Calculated properties

Task: estimate the r²SCAN + spin-orbit coupling result for RbTl2VSe4 [I-42m].
Answer: valence-band spin splitting 8 meV, valence-band linear Rashba/Dresselhaus spin-splitting coefficient 0.34 eV Å, conduction-band spin splitting 16 meV and conduction-band spin-splitting coefficient α 0.16 eV Å

Task: estimate the r2SCAN result for ZnSc5Se4 [I4/m] (remark: metallic, and in good metals electrons carry most of the heat).
Answer: K/μ 1.59, v_l 5.49 km s⁻¹, shear-wave speed c_s 3.21 km s⁻¹, average sound velocity 3.56 km s⁻¹, Debye temp. 387 K and minimum lattice thermal conductivity 0.89 W/(m·K)

Task: estimate the r2SCAN result for Zn2Al2S5 [P21].
Answer: stiffness matrix element C11 91.8 GPa, stiffness matrix element C12 18.8 GPa, stiffness matrix element C13 29.4 GPa, stiffness matrix element C22 108 GPa, stiffness matrix element C23 17.6 GPa and stiffness matrix element C33 91.6 GPa

Q: What does r2SCAN give for Ca2SnSbN [P4/mmm]?
A: The volume-normalised absorption cross-section of a small spherical particle in water over 400–700 nm is 21 μm²/μm³ and the volume-normalised absorption cross-section of a small spherical particle in water over 700–1350 nm is 6.6 μm²/μm³.

Task: estimate the r2SCAN result for La5Ga4 [C2/m].
Answer: cell volume per atom 29 Å^3/atom

Q: What does r2SCAN give for Hf4MnPd15 [P4/mmm]?
A: The Fermi-level density of states g(E_F) in the presence of SOC is 0.16 per eV per atom.

Q: What does r²SCAN+rVV10 give for P2Te2S9 [Cc]?
A: The formation energy per atom is -0.1 eV per atom.

Task: estimate the r2SCAN result for V2Ru5P [Pbam].
Answer: ρλ figure of merit along the worst transport axis 30.7 ×10⁻¹⁶ Ω m²